DFT results

Calculations on LaNi₂Al₃ in Cmcm, #63 with DFT-PBE yield a G of 54.7 GPa and a Young's modulus (Y) of 138 GPa.
With DFT-PBE, we obtain for CaBe₂Ge₂ in P4/nmm, #129 a G of 52 GPa and a Young's modulus (Y) of 126 GPa.
Calculations on RhCdH in P4/mmm with DFT-r2SCAN yield a G of 48 GPa and a Young's modulus (Y) of 128 GPa.
Calculations on LiSc₂Be₃Si₃ in P6₃/mcm, #193 with DFT-r2SCAN yield a G of 64 GPa and a Young's modulus (Y) of 152 GPa.
Calculations on orthorhombic trilead tetraoxide with r²SCAN+rVV10 yield a G of 14 GPa and a Young's modulus (Y) of 37 GPa.
With DFT-r2SCAN, we obtain for VCrBeB₂ in P4₂/mnm, #136 a G of 194 GPa and a Young's modulus (Y) of 449 GPa.
With DFT-r2SCAN, we obtain for Ti5Be2B4 in Immm a G of 148 GPa and a Young's modulus (Y) of 343 GPa.
Calculations on GdFeO3-type YVO₃ with DFT-PBE yield a G of 72 GPa and a Young's modulus (Y) of 192 GPa.